crystal, symmetry, functional, total magnetic moment per atom [Bohr magnetons per atom]
BiSc6Se5, C2/m, r2SCAN+rVV10, 0.0
SrAl₂Si₂O₈, "P3̄c1, no. 165", r²SCAN, 0.0